With r2SCAN+rVV10, we obtain for CH4 adsorbed on fluorinated α-Al2O3(1-102) with 8.2 terminal F and 8.2 bridging F per nm² (non-dissociative adsorption, θ = 0.82 nm⁻²) (remark: the surface is metastable, as it has a lower form) a shortest nonbonded distance from adsorbate H to surface F of 2.53 Å and a largest change in C-H bond length on adsorption of 0.001 Å.